{"compound": "monoclinic zirconium oxide", "space_group": "#14", "system": "substitutional Te on the O site, charge -1, spin 1/2, on the O site with 3 Zr at a mean 2.09 Å, about C1 symmetry, nucleus: Zr with 6 O at 2.11 to 2.26 Å and 1 Te at 2.60 Å, with the most spin", "method": "r²SCAN on HSE06 geometries", "remark": "hardly checked against measurements for such a metal; the orbital term is left out, and may be large; the isotropic part lacks core polarization; in a test radical the isotropic part was over 25% off the all-electron value", "Zr-91 spin-dipolar hyperfine constant A_dip (A∥ = A_iso + 2A_dip) [MHz]": 8.91}